First-principles data

According to LAK on r²SCAN geometries, a Zn atom (bonded to 4 O and 1 H; to 4 O without the defect; 1.71 Å from the defect) at interstitial H (charge -1; as H on metal; nearest metals Zn at 1.7 Å, Zn at 1.7 Å, Zn at 2.4 Å, Zn at 2.5 Å and Zn at 3.0 Å) in InGaZnO$_{4}$ (amorphous, quench rate = 270 K/ps) (remark: such values missed their lab check; a learned potential made the glass; usually not the lowest form at this charge; the sign means little, as η is near 1) has a C_Q (e²qQ/h) of ⁶⁷Zn of -21.2 MHz.